amorphous InGaZnO4 (cooled at 270 K/ps), Ga atom (bonded to 4 O at 1.78 to 1.89 Å), defect-free, quenched sample 7 | DFT (r2SCAN) (remark: such values missed their lab check; a learned potential made the glass) | ⁷¹Ga QCC (C_Q): -19.6 MHz | asymmetry parameter η of the electric field gradient tensor: 0.41